Calculated properties

rutile TiO2 with 2 Y for Ti and 1 O vacancy in 24 formula units, lowest arrangement found, stress-free, space group P1 by HSE06 on r²SCAN+rVV10 geometries (remark: not checked against measurements; the rutile cell can't hold a distortion that may lower it) → calculated band gap 3.72 eV
wurtzite-type GaN with scandium substituted on 16.7% of the cation sites, (0001) film, +1% biaxial strain, one Ga₄₀Sc₈N₄₈ SQS by GGA-PBEsol (remark: the same calculation in HSE06 missed its lab check) → calculated band gap (counting any defect levels) 2.11 eV
8-formula-unit anatase TiO₂ cell containing 2 Ga_Ti and 2 Cl_O, most favorable arrangement found, P21 symmetry, no external stress by HSE06 on r²SCAN+rVV10 geometries (remark: not checked against measurements; the anatase cell is probably only metastable) → calculated band gap 3.72 eV
180° domain wall on the (101̄0) plane in wurtzite AlP, zigzag IDB*, -3% biaxial strain in the c-plane by HSE06 on r²SCAN+rVV10 geometries (remark: not checked against measurements; small changes of the gap are unreliable) → calculated band gap (of a single domain, on the supercell's k-mesh) 2.57 eV, calculated band gap (with the walls, on the supercell's k-mesh) 2.63 eV, valence band edge relative to a single domain's -0.02 eV, conduction band edge relative to a single domain's 0.05 eV
untwisted double-layer WSe₂ with staggered AbA BcB stacking order, 4 GPa pressure applied perpendicular to the layers, first letter is the lowest site, anion sites in capitals by HSE06 on r²SCAN+rVV10 geometries (remark: not checked against measurements) → calculated band gap 1.58 eV
tetragonal (P42/nmc) HfO2 with La on 6.25% of the cation sites and Mo on 3.12% of the cation sites, stress-free, one quasi-random Hf29La2MoO64 cell by GGA-PBEsol (remark: not checked against measurements; the tetragonal cell is distorted, and is tetragonal only on average) → calculated band gap (counting any defect levels) 2.15 eV
Ca+Hf co-substituted AlN in the zinc blende structure (cation site fractions: Ca 25%, Hf 25%), zero stress, one Al₂₄Ca₁₂Hf₁₂N₄₈ special quasirandom structure (SQS) by HSE06 on r²SCAN+rVV10 geometries (remark: this method missed its lab check) → calculated band gap (counting any defect levels) 2.36 eV
antipolar o-HfO₂ (Pbca) containing 6.25% Y and 3.12% Ce on a cation basis plus compensating V_O on 1.56% of the O sublattice, zero stress, one Hf₂₉Y₂CeO₆₃ special quasirandom structure (SQS) by HSE06 on r²SCAN+rVV10 geometries (remark: not checked against measurements) → calculated band gap (counting any defect levels) 3.59 eV